{"compound": "orthorhombic WIr₃O₈", "space_group": "Immm, #71", "method": "DFT (PBEsol)", "density of states within about 0.4 eV of the Fermi level [states/eV per atom]": 0.398, "spin polarisation near the Fermi level [%]": 8.59, "largest spin moment on one atom [μB]": 0.327}
{"compound": "Nb3Mo2Ru", "space_group": "P4/mmm", "method": "SCAN+rVV10", "density of states within about 0.4 eV of the Fermi level [states/eV per atom]": 0.581}
{"compound": "tetragonal Ga₆PtNiCo₄", "space_group": "I4/mmm, #139", "method": "r2SCAN+rVV10", "density of states within about 0.4 eV of the Fermi level [states/eV per atom]": 0.375}
{"compound": "orthorhombic PbTiZrO₂", "space_group": "Cmcm, #63", "method": "DFT (PBEsol)", "density of states within about 0.4 eV of the Fermi level [states/eV per atom]": 0.612, "spin polarisation near the Fermi level [%]": 24.74, "largest spin moment on one atom [μB]": 0.433}